DFT results

Q: What does r2SCAN+rVV10//rev-vdW-DF2 give for the reaction CHCHCHCHC* + O* → CCHCHCHC* + OH* on Ir(211) (remark: the same calculation in rev-vdW-DF2 missed its lab check; the barrier may be far too high, as the path may not begin at the reactant's lowest pose)?
A: The ΔE‡ from the separately adsorbed reactants is 1.41 eV.

Task: estimate the r2SCAN+rVV10//rev-vdW-DF2 result for hydrogenation of the surface acac ligand to Hacac* by N$_{2}$H$_{4}$*, leaving NH$_{2}$NH*, on Rh(111) (Hacac: acetylacetone (enol), acac: acetylacetonate) (remark: the same calculation in rev-vdW-DF2 missed its lab check; a lower minimum lies just before the saddle; the slab's lower magnetic state isn't used).
Answer: ΔE‡ from the separately adsorbed reactants 0.28 eV

Q: What does r2SCAN+rVV10//rev-vdW-DF2 give for the reaction cyclo[C(C(CH2)(CH3))CH(O)CHC(CH2)CHCH]* + O* → cyclo[C(C(CH2)2)CH(O)CHC(CH2)CHCH]* + OH* on Ru(0001) (remark: the same calculation in rev-vdW-DF2 missed its lab check)?
A: The ΔE‡ from the separately adsorbed reactants is 1.28 eV.

Task: estimate the rev-vdW-DF2 result for the reaction of Ti(N(CH$_{3}$)$_{2}$)(NH)* with H* to form Ti(NH)* and HN(CH$_{3}$)$_{2}$* on N/Ti-terminated TiN(100) (remark: this method missed its lab check; the saddle is only one stage's, and another may be higher; DFT didn't follow the whole path).
Answer: ΔE‡ from the separately adsorbed reactants 1.43 eV

Task: estimate the r2SCAN+rVV10//rev-vdW-DF2 result for the elementary step Ti(CH₃)I₃(ads) + H(ads) → TiI₃(ads) + CH₄(ads) on the Al-terminated (110) surface of Al₃Ti (remark: the same calculation in rev-vdW-DF2 missed its lab check; may include the slab's own magnetism; a lower path, on which other bonds change too, may exist).
Answer: ΔE‡ from the separately adsorbed reactants 1.24 eV

Q: What does r2SCAN+rVV10//rev-vdW-DF2 give for the reaction Al(CH3)* + H* → Al* + CH4* on Al-terminated Al3Ta(110) (remark: the same calculation in rev-vdW-DF2 missed its lab check; a lower minimum lies just before the saddle)?
A: The ΔE‡ from the separately adsorbed reactants is 1.49 eV.

Task: estimate the r2SCAN+rVV10//rev-vdW-DF2 result for the surface reaction Si$_{3}$H$_{8}$* + F* → SiH$_{3}$SiH$_{2}$SiH$_{2}$* + HF* on the Si-terminated (112) surface of tetragonal MoSi$_{2}$ (remark: the same calculation in rev-vdW-DF2 missed its lab check).
Answer: ΔE‡ from the separately adsorbed reactants 2.06 eV

Task: estimate the RPBE//rev-vdW-DF2 result for the reaction Mo((CH3)3CN)2(N(CH3)2)2* + O* → Mo(CH3C(CH2)(CH3)N)((CH3)3CN)(N(CH3)2)2* + OH* on Mo(110) precovered with 4.6 O per nm² (surface cell area 1.75 nm²).
Answer: ΔE‡ from the separately adsorbed reactants 2.16 eV